Calculations on a Ga atom (bonded to 4 O; 3.41 Å from the defect) at an O vacancy (charge +2; the missing O was bonded to 1 In, 1 Ga and 1 Zn; nearest metals Zn at 2.0 Å, Ga at 2.3 Å, In at 2.5 Å, Ga at 3.1 Å and Ga at 3.3 Å) in InGaZnO4 in the amorphous phase with LAK on r2SCAN geometries (remark: such values missed their lab check; a learned potential made the glass) yield a C_Q (e²qQ/h) of ⁷¹Ga of 17.6 MHz.